Computed values

Cu2Sb2Se5, v_Sb^0 in a sheet, 36-atom supercell by r2SCAN -> mean density of states in a window of roughly ±0.4 eV centred on EF 0.451 states/eV per atom
(110)-oriented BaTiV2O8 surface in C2/m, no. 12, 14.1 Å thin film by LDA -> E_vac − E_VBM 5.3 eV